| Compound | Space group | Case | Theory | Remark | Result | lab value |
|---|---|---|---|---|---|---|
| palladium diarsenide (PdAs2) | - | thin (001)-oriented layer, thickness ≈ 9 Å | rVV10 | - | density of states within about 0.2 eV of the Fermi level 0.457 states/eV per atom | - |
| lead titanium oxide (PbTiO3) | Cmm2, orthorhombic | phosphorus-for-oxygen substitution (2-fold site), 1-in-24 doping, with -2.4% equibiaxial strain parallel to (110) | r2SCAN | doubtful | computed widest gap near the Fermi level 0.691 eV | - |
| InGaSeTe | P3m1 | As substituting for Te (next to 3 Ga), 1 in 8 | PBE+D3(BJ) | doubtful | substitution energy 0.8 eV | - |
| ordered MgSe0.25Te0.75 (010) surface | Cm, monoclinic | 4.5-Å-thick slab | LDA | - | ionization energy 6.1 eV | - |
| InSbSe3 | - | neutral selenium monovacancy (next to 3 Sb) in a sheet, 35 atoms/cell | HSE06 | doubtful | electron affinity 5.0 eV | - |
| w-boron nitride (10-10) surface | P6_3mc, hexagonal | 6.6-Å-thick slab | HSE06@PBE | - | electron affinity 1.1 eV | BN (cubic, F-43m): electron affinity = -0.3 eV |
| yttrium(III) oxide (Y2O3) | R-3c, rhombohedral | - | r2SCAN | - | computed smallest direct gap 5.242 eV | Y2O3 (cubic, Ia-3): band gap = 5.6 eV |
| CoNiAl2 (110) surface | P4/mmm, tetragonal | 10.2-Å-thick slab | LDA | - | net magnetic moment 0.0 μB/atom | - |